DFT results

Calculations on polar orthorhombic (Pca21) Hf0.5Zr0.5O2 with In on 12.5% of the cation sites and Ta on 12.5% of the cation sites (stress-free, one quasi-random Hf12Zr12In4Ta4O64 cell, single domain, axis 1 the long one and 3 along the polarization as counted from fluorite) with r2SCAN+rVV10 (remark: not checked against measurements) yield an elastic constant C44 of 89 GPa, an elastic constant C55 of 85 GPa and an elastic constant C66 of 125 GPa.

With DFT-r2SCAN, we obtain for HfO2:(Y,Ta) in the polar Pca2₁ phase, on 3.12% and 3.12% of cation sites respectively (zero stress, single Hf30YTaO64 SQS, single domain, axis 1 ∥ long axis, axis 3 ∥ P (fluorite reference)) (remark: not checked against measurements) an elastic constant C44 of 96 GPa, an elastic constant C55 of 91 GPa and an elastic constant C66 of 134 GPa.

Calculations on Pca2₁ Hf0.25Zr0.75O2 with 6.25% Ge on the cation sites (zero stress, single Zr23Hf7Ge2O64 SQS, single domain, axis 1 ∥ long axis, axis 3 ∥ P (fluorite reference)) with DFT-HSE06 (remark: not checked against measurements) yield an elastic constant C44 of 81 GPa, an elastic constant C55 of 48 GPa and an elastic constant C66 of 95 GPa.

Calculations on polar orthorhombic (Pca21) HfO2 with Y on 6.25% of the cation sites and compensating vacancies on 1.56% of the O sites (Hf30Y2O63 SQS (one configuration), (001) film, in-plane strain +3% biaxial, single domain, long axis labelled 1, polarization axis labelled 3 with its sense taken from the fluorite parent) with r2SCAN+rVV10 (remark: not checked against measurements) yield an elastic constant C44 of 81 GPa, an elastic constant C55 of 43 GPa and an elastic constant C66 of 87 GPa.